Simulation summary

Task: estimate the hybrid DFT (HSE06) result for (H3O)2SnCl6·8H2O in P21/c, monoclinic.
Answer: calculated least direct gap 4.75 eV and calculated band gap with spin-orbit coupling 4.65 eV

Q: What does DFT (r2SCAN) give for AgTa4S8 in P63/mmc?
A: The magnetic moment is 0.00 μB/atom.